DFT results

Crystal  Method  Remark  Al-C separation at the saddle point for the dissociating bond [Å]  net adsorbate charge at the transition state from Bader analysis [e]  Zero-point energy correction to the forward activation energy [eV]
bond scission of adsorbed Al(C2H5)2 that gives Al(C2H5)* and C2H5* on the Al-terminated (10-11) surface of Ni2Al3  rev-vdW-DF2  the saddle has no imaginary mode on a rigid slab  2.49  -0.53  -0.01